Task: estimate the hybrid DFT (HSE06) result for monoclinic RuRh2Pt6 in #12.
Answer: density of states within about 0.4 eV of the Fermi level 1.052 states/eV per atom

Task: estimate the hybrid DFT (HSE06) result for the (11-20) surface of hexagonal ScS in #194 (3.6 Å film).
Answer: density of states within about 0.4 eV of the Fermi level 0.472 states/eV per atom